compound  symmetry  functional  near-Fermi-level density of states (DOS, window half-width ≈ 0.4 eV) [states/eV per atom]
Ti3V2CN4  #107  MGGAC  0.483